Simulation summary

* amorphous InGaZnO4, In atom (neighbours O at 2.14, 2.16, 2.18, 2.19, 2.23 and 2.27 Å; nearest metal Zn at 3.08 Å; 6.01 Å from the defect) at an O vacancy (charge +1; the missing O was bonded to 2 In, 1 Ga and 1 Zn; nearest metals Zn at 2.2 Å, In at 2.3 Å, In at 2.3 Å, Ga at 2.5 Å and Zn at 3.3 Å): LAK on r²SCAN geometries (remark: a learned potential made the glass; the structure isn't a minimum in HSE06; it may ionize in a larger cell; this form is never the stable one in HSE06) net s spin on the atom (in its PAW sphere) 0.002 electrons, net p spin on the atom (in its PAW sphere) 0.001 electrons, net d spin on the atom (in its PAW sphere) 0.000 electrons
* a-InZnO (In:Zn = 1:1), H atom (neighbours Zn at 1.72 Å (which has 4 O), Zn at 1.78 Å (4 O), In at 2.43 Å (5 O); nearest O at 2.49 and 2.52 Å) at interstitial H (charge 0; as H on metal; nearest metals Zn at 1.7 Å, Zn at 1.8 Å, In at 2.4 Å, Zn at 3.2 Å and In at 3.3 Å): DFT (r2SCAN) (remark: a learned potential made the glass; the structure isn't a minimum in HSE06; this form is never the stable one in HSE06) net s spin on the atom (in its PAW sphere) 0.119 electrons
* a-InGaZnO (In:Ga:Zn = 1:3:6), O atom (neighbours Ga at 1.92 Å (which has 3 O), Zn at 1.95 Å (4 O), Zn at 2.09 Å (4 O), Zn at 2.11 Å (4 O); 2.79 Å from the defect) at an O vacancy (charge +1; the missing O was bonded to 1 In, 2 Ga and 1 Zn; nearest metals Ga at 1.7 Å, Zn at 2.2 Å, In at 2.6 Å, Ga at 2.8 Å and Ga at 3.1 Å): LAK on r²SCAN geometries (remark: a learned potential made the glass; this form is never the stable one in HSE06) net s spin on the atom (in its PAW sphere) 0.010 electrons, net p spin on the atom (in its PAW sphere) 0.063 electrons
* a-GaZnO (Ga:Zn = 2:1), O atom (neighbours Ga at 1.80 Å (which has 3 O), Zn at 1.98 Å (5 O), Zn at 1.98 Å (5 O); 2.04 Å from the defect) at an O vacancy holding one H (charge 0; as H on metal; the missing O was bonded to 2 Ga and 1 Zn; nearest metals Ga at 1.6 Å, Ga at 1.8 Å, Zn at 2.1 Å, Ga at 3.2 Å and Ga at 3.3 Å): HSE06 on r²SCAN geometries (remark: a learned potential made the glass; this form is never the stable one in HSE06) net s spin on the atom (in its PAW sphere) 0.003 electrons, net p spin on the atom (in its PAW sphere) 0.066 electrons
* a-InGaZnO (In:Ga:Zn = 1:1:4), In atom (neighbours O at 2.08, 2.10, 2.12, 2.16 and 2.36 Å; H at 2.41 Å; nearest metal Ga at 3.06 Å; 2.41 Å from the defect) at interstitial H (charge 0; as H on metal; nearest metals Zn at 1.8 Å, Zn at 2.0 Å, In at 2.4 Å, Zn at 2.6 Å and In at 3.0 Å): HSE06 on r²SCAN geometries (remark: a learned potential made the glass; the structure isn't a minimum in HSE06; this form is never the stable one in HSE06) net s spin on the atom (in its PAW sphere) -0.004 electrons, net p spin on the atom (in its PAW sphere) -0.002 electrons, net d spin on the atom (in its PAW sphere) 0.003 electrons
* amorphous In-Ga-Zn oxide (In:Ga:Zn = 1:3:2), O atom (neighbours Ga at 1.85 Å (which has 3 O), Ga at 1.87 Å (4 O), In at 2.13 Å (5 O); 3.13 Å from the defect) at an O vacancy holding one H (charge 0; as H on metal; the missing O was bonded to 2 Ga and 1 Zn; nearest metals Ga at 1.7 Å, Ga at 1.8 Å, Zn at 2.0 Å, Ga at 3.5 Å and Zn at 3.6 Å): DFT (r2SCAN) (remark: a learned potential made the glass; this form is never the stable one in HSE06) net s spin on the atom (in its PAW sphere) 0.006 electrons, net p spin on the atom (in its PAW sphere) 0.055 electrons
* amorphous In-Ga-Zn oxide (In:Ga:Zn = 1:2:1), In atom (neighbours O at 2.05, 2.13, 2.15, 2.17, 2.23 and 2.63 Å; nearest metal Ga at 3.12 Å; 3.2 Å from the defect) at interstitial H (charge 0; as H on metal; nearest metals Zn at 1.8 Å, Ga at 2.2 Å, In at 3.2 Å, In at 3.3 Å and Ga at 3.3 Å): HSE06 on r²SCAN geometries (remark: a learned potential made the glass; the structure isn't a minimum in HSE06; this form is never the stable one in HSE06) net s spin on the atom (in its PAW sphere) -0.001 electrons, net p spin on the atom (in its PAW sphere) -0.001 electrons, net d spin on the atom (in its PAW sphere) 0.000 electrons
* amorphous In-Ga-Zn oxide (In:Ga:Zn = 4:1:1), Zn atom (neighbours O at 1.93, 1.98, 2.01 and 2.08 Å; H at 1.70 Å; nearest metal In at 2.92 Å; 1.7 Å from the defect) at interstitial H (charge 0; as H on metal; nearest metals Zn at 1.7 Å, In at 2.5 Å, In at 2.7 Å, Zn at 2.9 Å and In at 3.1 Å): LAK on r²SCAN geometries (remark: a learned potential made the glass; the structure isn't a minimum in HSE06; this form is never the stable one in HSE06) net s spin on the atom (in its PAW sphere) -0.013 electrons, net p spin on the atom (in its PAW sphere) -0.004 electrons, net d spin on the atom (in its PAW sphere) 0.078 electrons
* a-InZnO (In:Zn = 1:5), O atom (neighbours Zn at 1.82 Å (which has 3 O), Zn at 1.96 Å (4 O), Zn at 1.99 Å (5 O); 2.85 Å from the defect) with the most spin in its sphere at an O vacancy (charge +1; the missing O was bonded to 1 In and 4 Zn; nearest metals Zn at 2.0 Å, Zn at 2.0 Å, Zn at 2.0 Å, In at 2.5 Å and Zn at 2.7 Å): DFT (r2SCAN) (remark: a learned potential made the glass; it may ionize in a larger cell; this form is never the stable one in HSE06) net s spin on the atom (in its PAW sphere) 0.005 electrons, net p spin on the atom (in its PAW sphere) 0.086 electrons
* a-InGaZnO (In:Ga:Zn = 4:2:3), In atom (neighbours O at 2.09, 2.11, 2.16, 2.18 and 2.20 Å; nearest metal In at 3.22 Å; 4.87 Å from the defect) at an O vacancy (charge +1; the missing O was bonded to 3 In; nearest metals In at 1.9 Å, In at 2.2 Å, In at 2.3 Å, Ga at 3.0 Å and Zn at 3.1 Å): HSE06 on r²SCAN geometries (remark: a learned potential made the glass; it may ionize in a larger cell; this form is never the stable one in HSE06) net s spin on the atom (in its PAW sphere) 0.005 electrons, net p spin on the atom (in its PAW sphere) 0.003 electrons, net d spin on the atom (in its PAW sphere) 0.001 electrons
* a-GaZnO (Ga:Zn = 5:1), Ga atom (neighbours O at 1.90, 1.92, 1.95, 1.96 and 2.09 Å; nearest metal Ga at 2.80 Å; 2.12 Å from the defect) at an O vacancy (charge +1; the missing O was bonded to 3 Ga and 1 Zn; nearest metals Ga at 1.7 Å, Ga at 2.1 Å, Ga at 2.1 Å, Zn at 2.7 Å and Ga at 3.5 Å): LAK on r²SCAN geometries (remark: a learned potential made the glass; this form is never the stable one in HSE06) net s spin on the atom (in its PAW sphere) 0.001 electrons, net p spin on the atom (in its PAW sphere) 0.004 electrons, net d spin on the atom (in its PAW sphere) 0.005 electrons
* amorphous Ga2O3 (a-Ga2O3), Ga atom (neighbours O at 1.81, 1.86, 1.93 and 1.98 Å; nearest metal Ga at 2.94 Å; 4.92 Å from the defect) at an O vacancy (charge +1; the missing O was bonded to 3 Ga; nearest metals Ga at 1.8 Å, Ga at 1.8 Å, Ga at 1.9 Å, Ga at 3.4 Å and Ga at 3.5 Å): HSE06 on r²SCAN geometries (remark: a learned potential made the glass; this form is never the stable one in HSE06) net s spin on the atom (in its PAW sphere) 0.002 electrons, net p spin on the atom (in its PAW sphere) 0.002 electrons, net d spin on the atom (in its PAW sphere) 0.001 electrons
* amorphous In-Ga-Zn oxide (In:Ga:Zn = 1:1:2), O atom (neighbours Ga at 1.78 Å (which has 3 O), Zn at 1.90 Å (4 O), In at 2.10 Å (5 O); 2.86 Å from the defect) at an O vacancy (charge +1; the missing O was bonded to 1 In and 2 Ga; nearest metals Ga at 1.8 Å, Ga at 1.8 Å, In at 2.3 Å, Zn at 3.1 Å and Ga at 3.4 Å): LAK on r²SCAN geometries (remark: a learned potential made the glass; this form is never the stable one in HSE06) net s spin on the atom (in its PAW sphere) 0.003 electrons, net p spin on the atom (in its PAW sphere) 0.048 electrons
* a-InGaZnO (In:Ga:Zn = 3:1:2), H atom (neighbours Ga at 1.67 Å (which has 3 O), In at 2.09 Å (4 O), In at 2.43 Å (5 O); nearest O at 2.52 and 2.60 Å) at an O vacancy holding one H (charge 0; as H on metal; the missing O was bonded to 3 In and 1 Ga; nearest metals In at 2.0 Å, Ga at 2.1 Å, In at 2.2 Å, In at 2.3 Å and Zn at 3.2 Å): LAK on r²SCAN geometries (remark: a learned potential made the glass; it may ionize in a larger cell; this form is never the stable one in HSE06) net s spin on the atom (in its PAW sphere) 0.023 electrons
* amorphous Ga-Zn oxide (Ga:Zn = 1:5), O atom (neighbours Ga at 1.87 Å (which has 3 O), Zn at 2.04 Å (4 O), Zn at 2.04 Å (4 O), Zn at 2.14 Å (4 O); 3.43 Å from the defect) at an O vacancy (charge +1; the missing O was bonded to 1 Ga and 3 Zn; nearest metals Ga at 1.7 Å, Zn at 1.8 Å, Zn at 2.8 Å, Zn at 2.8 Å and Zn at 3.1 Å): DFT (r2SCAN) (remark: a learned potential made the glass; this form is never the stable one in HSE06) net s spin on the atom (in its PAW sphere) 0.004 electrons, net p spin on the atom (in its PAW sphere) 0.050 electrons
* a-InGaZnO (In:Ga:Zn = 3:1:1), H atom (neighbours Zn at 1.73 Å (which has 3 O), In at 1.90 Å (5 O); nearest O at 2.74 and 2.83 Å) at an O vacancy holding one H (charge 0; as H on metal; the missing O was bonded to 3 In; nearest metals In at 1.9 Å, In at 2.1 Å, In at 2.5 Å, Zn at 2.6 Å and In at 3.6 Å): LAK on r²SCAN geometries (remark: a learned potential made the glass; this form is never the stable one in HSE06) net s spin on the atom (in its PAW sphere) 0.030 electrons
* a-InGaZnO (In:Ga:Zn = 2:1:2), Zn atom (neighbours O at 1.89, 1.90 and 1.97 Å; nearest metal Ga at 2.89 Å; 2.1 Å from the defect) at an O vacancy (charge +1; the missing O was bonded to 1 In, 1 Ga and 1 Zn; nearest metals Ga at 1.9 Å, Zn at 2.1 Å, Zn at 2.6 Å, In at 3.0 Å and Ga at 3.7 Å): HSE06 on r²SCAN geometries (remark: a learned potential made the glass; this form is never the stable one in HSE06) net s spin on the atom (in its PAW sphere) 0.026 electrons, net p spin on the atom (in its PAW sphere) 0.043 electrons, net d spin on the atom (in its PAW sphere) 0.012 electrons
* amorphous In-Ga oxide (In:Ga = 1:5), O atom (neighbours Ga at 1.88 Å (which has 4 O), Ga at 1.95 Å (4 O), In at 2.29 Å (7 O), In at 2.58 Å (5 O); 3.02 Å from the defect) at an O vacancy holding one H (charge 0; as H on metal; the missing O was bonded to 1 In and 2 Ga; nearest metals Ga at 1.9 Å, In at 2.1 Å, Ga at 2.1 Å, Ga at 3.1 Å and Ga at 3.6 Å): HSE06 on r²SCAN geometries (remark: a learned potential made the glass; this form is never the stable one in HSE06) net s spin on the atom (in its PAW sphere) 0.013 electrons, net p spin on the atom (in its PAW sphere) 0.084 electrons
* a-GaZnO (Ga:Zn = 1:1), O atom (neighbours Ga at 1.75 Å (which has 3 O), Ga at 1.78 Å (4 O); 3.68 Å from the defect) at an O vacancy holding one H (charge 0; as H on metal; the missing O was bonded to 2 Ga and 2 Zn; nearest metals Zn at 1.9 Å, Ga at 2.1 Å, Ga at 2.1 Å, Zn at 2.3 Å and Zn at 3.2 Å): DFT (r2SCAN) (remark: a learned potential made the glass; this form is never the stable one in HSE06) net s spin on the atom (in its PAW sphere) 0.003 electrons, net p spin on the atom (in its PAW sphere) 0.138 electrons
* amorphous In-Ga-Zn oxide (In:Ga:Zn = 2:1:1), Ga atom (neighbours O at 1.78, 1.80 and 1.85 Å; nearest metal In at 3.04 Å; 2.18 Å from the defect) at an O vacancy (charge +1; the missing O was bonded to 3 In and 1 Ga; nearest metals In at 1.9 Å, Ga at 2.2 Å, In at 2.7 Å, In at 3.4 Å and In at 3.6 Å): HSE06 on r²SCAN geometries (remark: a learned potential made the glass; this form is never the stable one in HSE06) net s spin on the atom (in its PAW sphere) 0.031 electrons, net p spin on the atom (in its PAW sphere) 0.058 electrons, net d spin on the atom (in its PAW sphere) 0.016 electrons
* a-GaZnO (Ga:Zn = 1:2), H atom (neighbours Zn at 1.73 Å (which has 4 O), Zn at 1.92 Å (4 O); nearest O at 2.49 and 2.51 Å) with the most spin in its sphere at interstitial H (charge 0; as H on metal; nearest metals Zn at 1.7 Å, Zn at 1.9 Å, Zn at 2.9 Å, Zn at 3.0 Å and Ga at 3.1 Å): HSE06 on r²SCAN geometries (remark: a learned potential made the glass; this form is never the stable one in HSE06) net s spin on the atom (in its PAW sphere) 0.214 electrons
* amorphous In-Ga-Zn oxide (In:Ga:Zn = 5:1:6), O atom (neighbours Zn at 1.96 Å (which has 4 O), In at 2.10 Å (4 O), In at 2.16 Å (6 O), Ga at 2.19 Å (5 O); 3.34 Å from the defect) at an O vacancy (charge +1; the missing O was bonded to 1 In and 3 Zn; nearest metals Zn at 1.8 Å, In at 2.0 Å, Zn at 2.5 Å, Zn at 2.8 Å and Zn at 3.7 Å): LAK on r²SCAN geometries (remark: a learned potential made the glass; it may ionize in a larger cell; this form is never the stable one in HSE06) net s spin on the atom (in its PAW sphere) 0.007 electrons, net p spin on the atom (in its PAW sphere) 0.102 electrons
* amorphous In-Ga-Zn oxide (In:Ga:Zn = 2:1:3), In atom (neighbours O at 2.02, 2.06, 2.08, 2.12 and 2.65 Å; nearest metal Zn at 2.88 Å; 4.08 Å from the defect) at an O vacancy (charge +1; the missing O was bonded to 3 In and 1 Zn; nearest metals Zn at 1.9 Å, In at 2.1 Å, In at 2.6 Å, In at 2.6 Å and In at 3.2 Å): HSE06 on r²SCAN geometries (remark: a learned potential made the glass; it may ionize in a larger cell; this form is never the stable one in HSE06) net s spin on the atom (in its PAW sphere) 0.001 electrons, net p spin on the atom (in its PAW sphere) 0.001 electrons, net d spin on the atom (in its PAW sphere) 0.000 electrons
* a-InGaZnO (In:Ga:Zn = 3:2:1), Zn atom (neighbours O at 1.90, 2.05 and 2.07 Å; H at 1.74 Å; nearest metal Zn at 2.83 Å; 1.74 Å from the defect) at an O vacancy holding one H (charge 0; as H on metal; the missing O was bonded to 1 In, 1 Ga and 1 Zn; nearest metals Ga at 1.9 Å, In at 2.0 Å, Zn at 2.3 Å, In at 2.8 Å and Ga at 3.0 Å): DFT (r2SCAN) (remark: a learned potential made the glass; it may ionize in a larger cell; this form is never the stable one in HSE06) net s spin on the atom (in its PAW sphere) 0.008 electrons, net p spin on the atom (in its PAW sphere) 0.008 electrons, net d spin on the atom (in its PAW sphere) 0.003 electrons
* amorphous In-Ga oxide (In:Ga = 1:1), O atom (neighbours Ga at 1.84 Å (which has 4 O), In at 2.05 Å (3 O), In at 2.19 Å (5 O); 1.9 Å from the defect) at an O vacancy holding one H (charge 0; as H on metal; the missing O was bonded to 3 In and 1 Ga; nearest metals In at 1.6 Å, Ga at 2.2 Å, In at 2.3 Å, In at 3.3 Å and Ga at 3.6 Å): HSE06 on r²SCAN geometries (remark: a learned potential made the glass; this form is never the stable one in HSE06) net s spin on the atom (in its PAW sphere) 0.005 electrons, net p spin on the atom (in its PAW sphere) 0.073 electrons
* amorphous In-Zn oxide (In:Zn = 1:3), H atom (neighbours Zn at 1.70 Å (which has 3 O), In at 2.03 Å (5 O); nearest O at 2.49 and 2.59 Å; H at 1.84 Å) at an O vacancy holding two H (charge +1; as two H on metals; the missing O was bonded to 2 In and 2 Zn; nearest metals Zn at 1.8 Å, Zn at 2.4 Å, In at 2.5 Å, In at 2.6 Å and Zn at 2.7 Å): HSE06 on r²SCAN geometries (remark: a learned potential made the glass; the structure isn't a minimum in HSE06; this form is never the stable one in HSE06) net s spin on the atom (in its PAW sphere) 0.174 electrons
* a-InGaZnO (In:Ga:Zn = 2:3:1), In atom (neighbours O at 2.11, 2.11, 2.12, 2.19 and 2.25 Å; nearest metal In at 3.14 Å; 2.17 Å from the defect) at an O vacancy (charge +1; the missing O was bonded to 3 In; nearest metals In at 1.7 Å, In at 2.2 Å, In at 2.3 Å, Ga at 3.1 Å and Zn at 3.4 Å): HSE06 on r²SCAN geometries (remark: a learned potential made the glass; this form is never the stable one in HSE06) net s spin on the atom (in its PAW sphere) 0.014 electrons, net p spin on the atom (in its PAW sphere) 0.009 electrons, net d spin on the atom (in its PAW sphere) 0.006 electrons